First-principles data

Q: What does RPBE give for the (31-1) face of ZnCu4Ni3 (space group C2/m, monoclinic) (remark: relaxed again to a volume 9% larger than its try's)?
A: The energy of hydrogen adsorption with the revised Perdew–Burke–Ernzerhof (RPBE) functional is -0.49 eV.